Calculated properties

| compound | symmetry | case | method | remark | result | experiment |
|---|---|---|---|---|---|---|
| Y2VNiO6 | R-3 | - | r2SCAN meta-GGA | doubtful | ρ_calc 5.797 g/cm3; mean nearest-neighbour distance 1.984 Å; unit cell dimension a 5.457 Å; lattice parameter c 12.78 Å; mean bond length between the Y site and its 3 nearest neighbours 2.213 Å | - |
| Mg2ScAg | I4/mmm, #139 | - | r2SCAN meta-GGA | - | ρ_calc 4.054 g/cm3; mean nearest-neighbour distance 2.944 Å; unit cell dimension a 4.911 Å; lattice parameter c 13.69 Å; mean bond length between the Ag site and its 8 nearest neighbours 2.910 Å | - |
| CsCdSb | P63mc, #186 | - | r2SCAN meta-GGA | - | ρ_calc 4.491 g/cm3; mean nearest-neighbour distance 3.179 Å; unit cell dimension a 4.875 Å; lattice parameter c 13.19 Å; mean bond length between the Cd site and its 3 nearest neighbours 2.827 Å | - |
| Pd2Au2In3Sn | Pmm2, #25 | - | DFT (PBEsol) | - | ρ_calc 11.49 g/cm3; mean nearest-neighbour distance 2.766 Å; unit cell dimension a 3.393 Å; b 4.306 Å; lattice parameter c 10.58 Å; mean bond length between the Pd site and its 9 nearest neighbours 2.813 Å | - |
| CdZn5O6 | P3m1 | - | r2SCAN meta-GGA | - | ρ_calc 5.895 g/cm3; mean nearest-neighbour distance 1.986 Å; unit cell dimension a 3.284 Å; lattice parameter c 16.15 Å; mean bond length between the Cd site and its 4 nearest neighbours 2.166 Å | - |
| CoAuPd4Sn6 | P-3m1, #164 | - | r2SCAN meta-GGA | - | ρ_calc 9.652 g/cm3; mean nearest-neighbour distance 2.695 Å; unit cell dimension a 4.060 Å; lattice parameter c 16.80 Å; mean bond length between the Pd site and its 8 nearest neighbours 2.759 Å | - |
| Sc4SnPTe2 | P2/m, #10 | - | r2SCAN meta-GGA | - | ρ_calc 5.088 g/cm3; mean nearest-neighbour distance 2.795 Å; unit cell dimension a 7.051 Å; b 4.031 Å; lattice parameter c 7.102 Å; conventional unit cell angle β 109.1 deg | - |
| InSbSTe2 | Cm, #8 | - | DFT (PBEsol) | - | ρ_calc 6.248 g/cm3; mean nearest-neighbour distance 2.766 Å; unit cell dimension a 18.68 Å; b 4.211 Å; lattice parameter c 7.134 Å; conventional unit cell angle β 97.20 deg | - |
| Mn2V2O7 | C2/c, #15 | - | r2SCAN meta-GGA | - | ρ_calc 3.602 g/cm3; mean nearest-neighbour distance 1.758 Å; unit cell dimension a 7.420 Å; b 8.457 Å; lattice parameter c 10.14 Å; conventional unit cell angle β 110.3 deg | Mn2V2O7 (thortveitite type, C2/m): density = 3.8 g/cm³ (X-ray) |
| BeCu2SiS4 | Aem2, #39 | - | HSE06 hybrid DFT | - | ρ_calc 3.600 g/cm3; mean nearest-neighbour distance 2.150 Å; unit cell dimension a 7.354 Å; b 7.304 Å; lattice parameter c 10.04 Å | - |
| Tl4CdHgSi2Se8 | P-42m | - | r2SCAN meta-GGA | - | ρ_calc 6.825 g/cm3; mean nearest-neighbour distance 2.612 Å; unit cell dimension a 8.089 Å; lattice parameter c 6.761 Å; mean bond length between the Se site and its 2 nearest neighbours 2.503 Å | - |
| CsSrH3 | Pm-3m | +1% uniaxial strain along [001] | DFT (PBEsol) | - | ρ_calc 3.327 g/cm3; mean nearest-neighbour distance 2.602 Å; minimum first-shell coordination distance d_min of Cs 3.391 Å; longest Cs bond length in the first coordination shell 3.411 Å; mean transverse normal strain -0.131 % | - |
| FePd5 | R32, #155 | - | r2SCAN meta-GGA | - | ρ_calc 11.10 g/cm3; mean nearest-neighbour distance 2.739 Å; unit cell dimension a 4.754 Å; lattice parameter c 13.48 Å; mean bond length between the Fe site and its 12 nearest neighbours 2.745 Å | - |
| Cu2HgGeSeTe3 | Cm, #8 | - | DFT (PBEsol) | - | ρ_calc 6.710 g/cm3; mean nearest-neighbour distance 2.494 Å; unit cell dimension a 8.549 Å; b 8.554 Å; lattice parameter c 7.200 Å; conventional unit cell angle β 125.9 deg | - |
| CuInBr4 | I-4 | - | HSE06 hybrid DFT | - | ρ_calc 3.923 g/cm3; mean nearest-neighbour distance 2.488 Å; unit cell dimension a 6.164 Å; lattice parameter c 11.10 Å; mean bond length between the In site and its 4 nearest neighbours 2.533 Å | - |
| Pb2ZnWO6 | I4/m, #87 | - | r2SCAN meta-GGA | - | ρ_calc 9.839 g/cm3; mean nearest-neighbour distance 2.085 Å; unit cell dimension a 5.615 Å; lattice parameter c 8.132 Å; mean bond length between the W site and its 6 nearest neighbours 1.932 Å | - |
| CrPd9Ag2 | P4/mmm, #123 | AFM, alternating (100) planes | r2SCAN meta-GGA | - | ρ_calc 11.12 g/cm3; mean nearest-neighbour distance 2.759 Å | - |
| Ge4SSe3 | P4/mmm | - | DFT (PBEsol) | - | ρ_calc 5.552 g/cm3; mean nearest-neighbour distance 2.721 Å; unit cell dimension a 3.899 Å; lattice parameter c 11.01 Å; mean bond length between the Ge site and its 6 nearest neighbours 2.756 Å | - |
| Ge2ZrSnO6 | Pm | - | DFT (PBEsol) | - | ρ_calc 5.467 g/cm3; mean nearest-neighbour distance 1.954 Å; unit cell dimension a 4.158 Å; b 3.985 Å; lattice parameter c 8.277 Å; conventional unit cell angle β 92.04 deg | - |
| Y3AsS | P21/m, #11 | - | r2SCAN meta-GGA | - | ρ_calc 4.908 g/cm3; mean nearest-neighbour distance 2.774 Å; unit cell dimension a 7.892 Å; b 3.914 Å; lattice parameter c 8.332 Å; conventional unit cell angle β 100.8 deg | - |
| In4PAsSb2 | Aem2, #39 | - | r2SCAN meta-GGA | - | ρ_calc 5.432 g/cm3; mean nearest-neighbour distance 2.656 Å; unit cell dimension a 8.903 Å; b 8.880 Å; lattice parameter c 12.51 Å | - |
| CsRbK2Ca4P4 | I4mm, #107 | - | HSE06 hybrid DFT | - | ρ_calc 2.449 g/cm3; mean nearest-neighbour distance 3.054 Å; unit cell dimension a 7.145 Å; lattice parameter c 15.43 Å; mean bond length between the P site and its 4 nearest neighbours 2.891 Å | - |
| Sn2Hg2SSeTe2 | R3m, #160 | - | DFT (PBEsol) | - | ρ_calc 8.028 g/cm3; mean nearest-neighbour distance 2.920 Å; unit cell dimension a 4.218 Å; lattice parameter c 40.46 Å; mean bond length between the Hg site and its 6 nearest neighbours 2.938 Å | - |
| Ba2PtCoSb2 | P-6m2, #187 | - | DFT (PBEsol) | - | ρ_calc 7.593 g/cm3; mean nearest-neighbour distance 2.905 Å; unit cell dimension a 4.474 Å; lattice parameter c 9.741 Å; mean bond length between the Co site and its 3 nearest neighbours 2.583 Å | - |